Simulation summary

compound; symmetry; case; method; remark; result
Bi2GaSb3Te9; Cm, no. 8; 2D sheet, layer count 2; HSE06+D3(BJ); doubtful: this k-mesh is coarse for a metal; ionization potential 5.2 eV
CHf4N4Ti; I4/m, no. 87; substitutional As impurity at the N site, 1/16 substitution; DFT (r2SCAN); -; density of states within about 0.4 eV of the Fermi level 0.313 states/eV per atom
InGa2Al2Sb5; Cm; (010) surface, 4.4 Å film; PET-OMAD-S (machine-learned potential); -; surface energy 0.5 J/m²
Ni3Si4(11-20) surface; R-3m, no. 166; 3.6 Å thick layer; DFT (PBEsol); doubtful; density of states within about 0.2 eV of the Fermi level 0.560 states/eV per atom